Computed values

Within r2SCAN meta-GGA, TlSe-type InKS$_2$ is found to have a formation enthalpy of -1.14 eV per atom.
Within r2SCAN meta-GGA, As$_2$Ir$_2$La (P4/nmm) is found to have a crystal density of 11.97 g/cm^3, an energy relative to competing phases of 9 meV/atom, an atomisation energy per atom of 5.68 eV per atom and a density of states at the Fermi energy of 0.46 per eV per atom.